When P/1T-HfS<sub>2</sub> monolayer (single adatom) is calculated with r2SCAN+rVV10, the closest S separation at the energetically most favourable adsorption site is 2.09 Å, the height h at the preferred adsorption site, above the top atom of the clean surface is 1.49 Å, the Bader charge at the most stable site is 0.18 e and the unsigned Hirshfeld spin moment of the adatom in its ground-state adsorption site is 0.69 Bohr magnetons.

When H/1T-ZrS<sub>2</sub> monolayer (single adatom) is calculated with r2SCAN+rVV10 (remark: may depend on the cell and k-mesh), the closest S separation at the energetically most favourable adsorption site is 1.34 Å, the height h at the preferred adsorption site, above the top atom of the clean surface is 1.27 Å, the Bader charge at the most stable site is 0.07 e and the unsigned Hirshfeld spin moment of the adatom in its ground-state adsorption site is 0.00 Bohr magnetons.

When a single Ga adatom on 1L-MoS<sub>2</sub> is calculated with r2SCAN+rVV10 (remark: may depend on the cell and k-mesh), the closest S separation at the energetically most favourable adsorption site is 2.65 Å, the height h at the preferred adsorption site, above the top atom of the clean surface is 1.89 Å, the Bader charge at the most stable site is 0.67 e and the unsigned Hirshfeld spin moment of the adatom in its ground-state adsorption site is 0.01 Bohr magnetons.

When a single Cr adatom on 1L-WS<sub>2</sub> is calculated with r2SCAN+rVV10, the closest S separation at the energetically most favourable adsorption site is 2.48 Å, the height h at the preferred adsorption site, above the top atom of the clean surface is 1.67 Å, the Bader charge at the most stable site is 0.60 e and the unsigned Hirshfeld spin moment of the adatom in its ground-state adsorption site is 4.84 Bohr magnetons.